DFT results

formula, system, method, remark, result
N substituting for O near the a-HfO2/a-InGa3Zn2O8 interface, "1.5 Å from interface 1 in a-InGa3Zn2O8, coordinated by 2 Ga and 1 Hf", HSE06, one site in one model; the glass itself may hold the carrier; a nearby site is lower; a lower state of another sort isn't counted; includes a wider rearrangement of the stack; not converged with the cell's size; an unsure charge correction; this method missed its lab check, transition level above valence band of amorphous InGa3Zn2O8 (+3/+1) 2.62 eV; transition level below conduction band of amorphous InGa3Zn2O8 (+3/+1) 0.24 eV; transition level above valence band of amorphous HfO2 (+3/+1) 2.11 eV; transition level below conduction band of amorphous HfO2 (+3/+1) 3.45 eV
N substituting for O near the a-Al2O3/a-InGa3Zn2O8 interface, "1.1 Å from interface 1 in a-InGa3Zn2O8, coordinated by 2 Ga and 1 In", r2SCAN, one site in one model; a metastable level in HSE06; the glass itself may hold the carrier; the same calculation in HSE06 missed its lab check, transition level above valence band of amorphous InGa3Zn2O8 (0/-1) 0.73 eV